Simulation summary

crystal & symmetry & system & theory & result \\
\hline
Si (silicon) & - & Pt substitutional paired with a Sn substitutional & HSE06 & binding energy of the complex ((Pt_{Si}-Sn_{Si})^{••} formed from Pt_{Si}^{••} + Sn_{Si}^{×}, isolated defects minus complex) 0.24 eV; binding energy of the complex ((Pt_{Si}-Sn_{Si})^{•} formed from Pt_{Si}^{•} + Sn_{Si}^{×}, isolated defects minus complex) 0.23 eV; binding energy of the complex ((Pt_{Si}-Sn_{Si})^{×} formed from Pt_{Si}^{×} + Sn_{Si}^{×}, isolated defects minus complex) 0.25 eV; binding energy of the complex ((Pt_{Si}-Sn_{Si})′ formed from Pt_{Si}′ + Sn_{Si}^{×}, isolated defects minus complex) 0.11 eV \\
ZnGeAsP (110) surface & No. 24 & top layer ZnGeAs2, then ZnGeP2, from the bulk band edges & HSE06 & CBM depth below vacuum 3.77 eV \\
W2MoSe6 & No. 187 & Se on the W site, in the growth that favours it most & r2SCAN+rVV10 with HSE06 band edges & defect formation energy at mid-gap 3.06 eV \\
Ba2Ir3O10 & C2/m & (001) surface, ending in IrO2 over 2 O & r²SCAN & electron work function 6.33 eV \\